Formula & Space group & Functional & Enthalpy of formation [eV atom⁻¹] \\
\hline
monoclinic KMgSbBr$_{2}$Cl$_{4}$ & #5 & r2SCAN meta-GGA & -1.60 \\